We ran r2SCAN on the (010) surface of Ga3TcN4 (Pmn21) and found that its surface energy γ is 1.09 J/m^2.